NpAsSe (P4/nmm, #129), neutral Se vacancy, 24-atom cell by SOGGA => average DOS within approximately ±0.4 eV of the Fermi level 2.010 states/eV per atom, degree of spin polarisation around E_F 88.82 %, total magnetization of the cell 30.32 μ_B, maximum atom-resolved spin moment 3.722 μ_B
MgZr3Ti2 (P4/mmm, #123), substitutional In on the Mg site, 1 in 4 by PBEsol => average DOS within approximately ±0.4 eV of the Fermi level 1.120 states/eV per atom
RuSn2 (I4/mcm, #140), substitutional Os on the Ru site, 1 in 8 by mBEEF => average DOS within approximately ±0.4 eV of the Fermi level 0.636 states/eV per atom
Ta2V3Mo (R-3m), neutral N interstitial, 24-atom cell by HSE06 => average DOS within approximately ±0.4 eV of the Fermi level 0.364 states/eV per atom
Ca2Co4Ge3P (P4mm, #99) by PBEsol => average DOS within approximately ±0.4 eV of the Fermi level 0.602 states/eV per atom, degree of spin polarisation around E_F 6.79 %, arithmetic mean of the Voigt and Reuss shear moduli 63.63 GPa, isotropic Young's modulus in the Voigt–Reuss–Hill (VRH) scheme 158.5 GPa, elastic stiffness constant C11 184.3 GPa, elastic stiffness constant C12 38.86 GPa
ordered ScTe0.5Se0.5 (P-6m2, #187), neutral Se-on-Te antisite defect, 48-atom cell by MS-PBEl => average DOS within approximately ±0.4 eV of the Fermi level 0.679 states/eV per atom
Zr4CoPt (P4/mcc, #124) by HSE03 => average DOS within approximately ±0.4 eV of the Fermi level 0.947 states/eV per atom
Fe2Si (P-3m1, #164), substitutional Sb on the Si site, 8.33% Sb by r2SCAN (remark: doubtful) => average DOS within approximately ±0.4 eV of the Fermi level 0.429 states/eV per atom, degree of spin polarisation around E_F 30.99 %, total magnetization of the cell 25.19 μ_B, maximum atom-resolved spin moment 2.833 μ_B
Sr2Rh3AgSb4 (P-4m2), neutral Sr vacancy, 30-atom cell by PBEsol => average DOS within approximately ±0.4 eV of the Fermi level 0.603 states/eV per atom
Ba2MgPd4Sb3 (P-4m2) by r2SCAN => average DOS within approximately ±0.4 eV of the Fermi level 0.442 states/eV per atom
Pt5Au4 (I4/mmm) by HSE06 => average DOS within approximately ±0.4 eV of the Fermi level 0.596 states/eV per atom
FePd6Al (P4/mmm, #123) by SCAN+rVV10 => average DOS within approximately ±0.4 eV of the Fermi level 0.683 states/eV per atom, degree of spin polarisation around E_F -18.22 %, maximum atom-resolved spin moment 3.516 μ_B